Sc5SiSe4 (I4/m, #87) / r2SCAN / volume: 20.5 Å3/atom